Computed values

## tetragonal Cs5AuBr4 (space group I4/mmm)
r2SCAN+SOC results
electron effective mass: 0.54 m₀

## trigonal SbTeBr (space group P3m1), isolated sheet, 1-layer
DFT (LDA) results
electron effective mass: 0.15 m₀

## cubic manganese(II) hexafluorotitanate (MnTiF6) (space group Fm-3m)
hybrid DFT (HSE06) results
remark: doubtful
electron effective mass: 3.61 m₀

## kermesite (antimony oxysulfide) (space group P-1)
DFT (r2SCAN) results
electron effective mass: 0.43 m₀

## orthorhombic TiSi2C3 (space group Imm2)
BLYP results
electron effective mass: 0.42 m₀

## triclinic ordered In0.5Al0.5As0.125P0.625Sb0.25 (space group P1)
DFT-PBEsol results
remark: doubtful: the gap is so narrow that the bands may be inverted
electron effective mass: 0.11 m₀

## monoclinic K2NH5 (space group Cm)
DFT-PBEsol results
remark: doubtful
electron effective mass: 0.94 m₀

## monoclinic CaNbVO6 (space group Cm)
DFT-PBEsol results
remark: doubtful
electron effective mass: 2.45 m₀

## BaSr3Cu2As2O2 (space group Pm)
DFT-PBEsol results
electron effective mass: 0.83 m₀

## Al3N2As (space group Cmc21)
DFT (r2SCAN) results
electron effective mass: 0.35 m₀

## triclinic Ba4LiAg3Hf2S10 (space group P1)
DFT (r2SCAN) results
electron effective mass: 0.56 m₀

## tetragonal Cs2CdGeTe4 (space group I-42m)
DFT-PBEsol results
electron effective mass: 0.37 m₀